TiSi (Pnma), dissolved Co, rich limits set by the pure elements or spontaneous vacancies, ignoring other compounds by r²SCAN (remark: not checked against measurements) -> equilibrium activation energy of diffusion as an interstitial, from its most stable site (Ti-rich) 3.88 eV, equilibrium activation energy of diffusion as an interstitial, from its most stable site (Si-rich) 2.54 eV
tantalum (P42/mnm), solute Ir atoms by optB86b-vdW on r²SCAN geometries (remark: the same calculation in r2SCAN missed its lab check) -> equilibrium activation energy of diffusion as an interstitial, from its most stable site 4.35 eV
Ta2C (P-3m1), dissolved Zn, rich limits set by the pure elements or spontaneous vacancies, ignoring other compounds by optB86b-vdW on r²SCAN geometries (remark: not checked against measurements) -> equilibrium activation energy of diffusion as an interstitial, from its most stable site (Ta-rich) 5.17 eV, equilibrium activation energy of diffusion as an interstitial, from its most stable site (C-rich) 6.16 eV